Simulation summary

AuSr$_{2}$ (Pnnm) by DFT-PBEsol -> DOS within ~0.4 eV of E$_{F}$ 0.638 states/eV per atom
Ag12Zn3Ga (P4/mmm), neutral Zn-on-Ag antisite (site 3 of 5), 32-atom cell by optPBE-vdW -> DOS within ~0.4 eV of E$_{F}$ 0.299 states/eV per atom
MoIr3 (P63/mmc), In substituting for Mo, 25% In by WC -> DOS within ~0.4 eV of E$_{F}$ 0.569 states/eV per atom
Ti3GeN2 (P63/mmc), neutral Ti vacancy (6-fold site), 48-atom cell by SG4 -> DOS within ~0.4 eV of E$_{F}$ 0.474 states/eV per atom
CoTa$_{2}$ (I4/mcm) by r2SCAN+SOC -> DOS within ~0.4 eV of E$_{F}$ 0.861 states/eV per atom
A15 Cr$_{3}$Ge by DFT (LDA) -> DOS within ~0.4 eV of E$_{F}$ 0.757 states/eV per atom
CuRu$_{6}$Ta$_{5}$ (Immm) by DFT-HSE06 -> DOS within ~0.4 eV of E$_{F}$ 0.485 states/eV per atom
Sc$_{3}$Se (P1) by DFT-HSE06 -> DOS within ~0.4 eV of E$_{F}$ 0.832 states/eV per atom